1. tetragonal KMgAs (P4/nmm, No. 129), biaxial ε_∥ = -1.5%, (100) plane: HSE06@PBE calculated E_g 1.86 eV